DFT results

crystal  space group  system  method  remark  result
Ba2ZrPbO6  P4/mmm  -  PBE  -  crystallographic density Dx 7.046 g/cc; mean distance to the closest neighbouring atom 2.301 Å; lattice parameter a 4.294 Å; cell length c 8.551 Å; Zr-site bond length averaged over the 6 nearest neighbours 2.125 Å
BiInPF  -  freestanding sheet  PBE  doubtful  conduction band minimum below the vacuum level 4.83 eV
SnGe3Se4  Cm, no. 8  -  PBEsol  -  distance from selenium to the closest atom in its first coordination shell 2.662 Å; distance from Se to its farthest first-shell neighbor 3.041 Å
Pd4GeSi  P-6m2, no. 187  -  PBEsol  -  formation energy from the elements -0.50 eV per atom